First-principles data

When L21 AlFe₂Nb is calculated with r2SCAN, the formation energy from the elements is -0.21 eV atom⁻¹.